First-principles data

PBEsol gives a (110)-oriented slab of tungsten (~13 Å thick) a unit-cell parameter a of 3.155 Å, a lattice parameter b of 4.461 Å, a mean nearest-neighbor separation of 2.688 Å and a thickness between the outermost atoms of 11.01 Å.